rev-vdW-DF2 gives the band of the antisymmetric Mo-Cl stretch of Cl bonded to Mo (mixed with the skeletal bend at Mo bonded to two Cl, N and two O; one mode per cell) at the reacting site after the step O-MoOCl3* + NH3 → O-MoOCl2(NH2)* + HCl (earlier: MoOCl4 binds at O-H and loses Cl as HCl) on Q³ α-cristobalite SiO2(101) surface (4.9 SiOH nm⁻²) (A_cell = 1.6 nm²) (remark: not checked against measurements; the product may have lower forms; less sure, as it couples to atoms that were held) an IIR per cell (E ⊥ surface) of 0.0 km/mol.
r2SCAN+rVV10 predicts that the band of the wag of BH2 bonded to two Si (mixed with the antisymmetric Si-B stretch of BH2 bonded to two Si; one mode per cell) at the reacting site after the step BH3(g) + H* → BH2* + H2(g) (at a surface Si atom) on H-terminated Si(001)-(2×1) (A_cell = 2.4 nm²) (remark: not checked against measurements; other bonds also changed, which the equation doesn't show; the product may have lower forms) has an IIR per cell (E ⊥ surface) of 8.5 km/mol.